First-principles data

| Crystal | Symmetry | System | Functional | Result |
|---|---|---|---|---|
| Ti$_2$Ag | I4/mmm | at 1.5 GPa | GGA-PBE | mean magnitude of the group velocity on the Fermi surface 3.274 10⁵ m/s |
| lithium orthozirconate | Cmcm | - | PBEsol+U | calculated E$_g$^dir 4.638 eV |